Calculated properties

Task: estimate the ωB97M-V//ωB97X-D3(BJ) result for the breakup of the free negative ion TaF$_5$(CO)⁻ into TaF$_4$(CO)⁻ and F fragments (remark: not checked against measurements).
Answer: dissociation energy at 0 K 5.49 eV